Calculations on zinc-blende GaP (space group F4̄3m) with DFT-r2SCAN yield a D_calc of 4.12 g/cm^3 and an E_coh per atom of 3.64 eV/atom. As measured, it has a density of 4.138 g/cm³ (cubic, 300 K) and a cohesive energy of 3.69 eV per atom (sphalerite, 298 K, atomization enthalpy, mass spectroscopy). With r²SCAN+rVV10, we obtain for RhBi₂ (space group P31m) a D_calc of 11.42 g/cm^3, an energy relative to the most stable decomposition products of 68 meV/atom, an E_coh per atom of 3.77 eV/atom and a N(EF) of 0.47 per eV per atom. Experiment gives RhBi2 (α, P21/c) a density of 12.06 g/cm³ (powder, 293 K, annealed at 250 C, immersion in CCl4). Calculations on BaDyCuTe₃ (space group Cmcm) with r²SCAN+rVV10 yield a D_calc of 6.72 g/cm^3 and an energy relative to the most stable decomposition products of -37 meV/atom. With r²SCAN+U, we obtain for PrBi8Fe7(BO3)16 (space group R-3) a D_calc of 5.86 g/cm^3 and an energy relative to the most stable decomposition products of 26 meV/atom. Calculations on BeScAlO₄ (space group Pnma) with DFT-PBEsol yield a D_calc of 3.67 g/cm^3 and an energy relative to the most stable decomposition products of 5 meV/atom. With DFT-r2SCAN, we obtain for MgRh4ZnTe2 (space group P4mm) a D_calc of 7.88 g/cm^3, an energy relative to the most stable decomposition products of 85 meV/atom, an E_coh per atom of 4.07 eV/atom and a N(EF) of 0.33 per eV per atom. With DFT-r2SCAN, we obtain for GaRh₃Se₆ (space group I4₁/amd) a D_calc of 6.59 g/cm^3, an energy relative to the most stable decomposition products of 19 meV/atom and an E_coh per atom of 3.98 eV/atom. Calculations on Tl₄ZrTe₄ (space group R3̄) with r²SCAN+rVV10 yield a D_calc of 7.85 g/cm^3, an energy relative to the most stable decomposition products of 32 meV/atom and an E_coh per atom of 3.39 eV/atom. Calculations on Zn₃BeTe₄ (space group Pmn2₁) with r²SCAN+rVV10 yield a D_calc of 5.58 g/cm^3 and an energy relative to the most stable decomposition products of 16 meV/atom. With DFT-HSE06, we obtain for Ba2PdSe3 (space group Immm) a D_calc of 5.62 g/cm^3 and an energy relative to the most stable decomposition products of 74 meV/atom. With DFT-r2SCAN, we obtain for Sc₂CuIn (space group Fm3̄m) a D_calc of 5.59 g/cm^3, an energy relative to the most stable decomposition products of 72 meV/atom, an E_coh per atom of 3.96 eV/atom and a N(EF) of 0.59 per eV per atom. Calculations on LaSb3O9 (space group P21/m) with DFT-r2SCAN yield a D_calc of 6.40 g/cm^3, an energy relative to the most stable decomposition products of 39 meV/atom and an E_coh per atom of 4.83 eV/atom. With r²SCAN+rVV10, we obtain for TbIrSe₃ (space group Cmcm) a D_calc of 9.56 g/cm^3 and an energy relative to the most stable decomposition products of 51 meV/atom. Calculations on Ce₈BiTh₃O₂₄ (space group P3m1) with DFT-r2SCAN yield a D_calc of 8.06 g/cm^3, an energy relative to the most stable decomposition products of 33 meV/atom and an E_coh per atom of 6.92 eV/atom. With DFT-r2SCAN, we obtain for CuPb₂Bi₂ (space group P4/mnc) (non-spin-polarized) a D_calc of 10.68 g/cm^3, an E_coh per atom of 2.69 eV/atom and a N(EF) of 0.422 per eV per atom. Calculations on BaFeN₂ (space group Cmce) with DFT-r2SCAN yield a D_calc of 5.81 g/cm^3, an energy relative to the most stable decomposition products of -18 meV/atom and an E_coh per atom of 4.65 eV/atom. With DFT-r2SCAN, we obtain for K₂Au₃Te₃ (space group R32) a D_calc of 6.14 g/cm^3, an energy relative to the most stable decomposition products of 62 meV/atom, an E_coh per atom of 2.89 eV/atom and a N(EF) of 0.18 per eV per atom. Calculations on Mg2In2SeS4 (space group P-3m1) with r²SCAN+rVV10 yield a D_calc of 3.91 g/cm^3, an energy relative to the most stable decomposition products of 55 meV/atom and an E_coh per atom of 3.78 eV/atom. With r²SCAN+D4, we obtain for Sc₃Ta₂S₁₀ (space group P1̄) a D_calc of 4.19 g/cm^3 and an energy relative to the most stable decomposition products of 63 meV/atom. With r²SCAN+rVV10, we obtain for CsSi (space group I4₁/acd) a D_calc of 3.66 g/cm^3, an energy relative to the most stable decomposition products of 6 meV/atom and an E_coh per atom of 2.98 eV/atom. Calculations on TaNbAu (space group P4/nmm) with DFT-PBEsol yield a D_calc of 15.01 g/cm^3, an energy relative to the most stable decomposition products of 28 meV/atom and a N(EF) of 0.83 per eV per atom. Calculations on KCuU₂V₂O₁₂ (space group Pc) with DFT-r2SCAN yield a D_calc of 4.76 g/cm^3, an energy relative to the most stable decomposition products of 31 meV/atom and an E_coh per atom of 5.98 eV/atom. Calculations on BaPd (space group P6₃/mmc) with DFT-PBEsol yield a D_calc of 6.83 g/cm^3 and a N(EF) of 0.22 per eV per atom. Calculations on Co2Ni2BeSi3 (space group Pn-3m) with DFT-r2SCAN yield a D_calc of 6.70 g/cm^3, an energy relative to the most stable decomposition products of 128 meV/atom, an E_coh per atom of 4.94 eV/atom and a N(EF) of 0.49 per eV per atom.